dissociation of adsorbed SiH₂Cl₂ into adsorbed SiH₂Cl and adsorbed Cl on the Si-terminated (110) surface of Mo₃Si precovered with 8.9 Cl per nm², 1.35 nm² cell by r²SCAN+rVV10//rev-vdW-DF2 (remark: the same calculation in rev-vdW-DF2 missed its lab check on clean surfaces' barriers; the layer rearranges into a higher form than its reference, and a lower one may exist; DFT didn't follow the whole path) → reverse barrier height, Eb,rev, from products at infinite separation on the surface 1.16 eV, transition-state energy referenced to the vapor-phase reactant 2.84 eV
Al(CH₃)₃_ad → Al(CH₃)₂_ad + CH₃_ad on F-precovered Al₃Ti(110) (Al-term., 15.0 F_ad/nm²), 1.4 nm² cell by r²SCAN+rVV10//rev-vdW-DF2 (remark: the same calculation in rev-vdW-DF2 missed its lab check on clean surfaces' barriers; the surface itself rearranges; the layer rearranges into a lower form than its reference; the layer has a lower arrangement that the search missed; the saddle has no imaginary mode on a rigid slab; may include a further rebuilding of the surface; the saddle is mainly another motion than the bond's breaking) → reverse barrier height, Eb,rev, from products at infinite separation on the surface 2.26 eV